- overlayer of H atoms on TiSi(210) (Si termination, b < c < a), 0.97 nm² cell: RPBE//rev-vdW-DF2 (remark: not checked against measurements) mean reaction energy per adsorbate for forming the adlayer from H2(g), at 1.0 nm⁻² -0.08 eV, mean reaction energy per adsorbate for forming the adlayer from H2(g), at 4.1 nm⁻² -0.06 eV, mean reaction energy per adsorbate for forming the adlayer from H2(g), at 6.2 nm⁻² 0.00 eV, mean reaction energy per adsorbate for forming the adlayer from H2(g), at 8.2 nm⁻² 0.00 eV, mean reaction energy per adsorbate for forming the adlayer from H2(g), at 10.3 nm⁻² 0.01 eV, mean reaction energy per adsorbate for forming the adlayer from H2(g), at 12.3 nm⁻² 0.01 eV